First-principles data

## chalcopyrite magnesium silicon arsenide
HSE06 with spin-orbit coupling results
CBM spin splitting (HSE06): 0.000 meV
linear-in-k spin-splitting parameter of the conduction band edge from HSE06: 0.01 eV Å
Rashba character of the spin texture around the conduction band minimum in HSE06: 0.00 %
ΔE_valley (VBM, HSE06): 0.000 meV
HSE06 lowest direct band gap minus fundamental band gap, both including spin–orbit coupling: 0.00 eV